Calculated properties

Q: What does rev-vdW-DF2 give for the band of the antisymmetric C-H stretch of CH3 bonded to Si (6 modes per cell) at the reacting site before the step O-SiMe3* + ZrCl4 → O-ZrCl3* + SiMe3Cl (earlier: SiMe3(NMe2) binds at O-H and loses NMe2 as HNMe2) on α-cristobalite SiO2(101) with a single-silanol density of 4.9 nm⁻² (1.6 nm² cell) (remark: such values missed their lab check in r2SCAN+rVV10)?
A: The intensity-weighted mean harmonic frequency is 3010 cm⁻¹.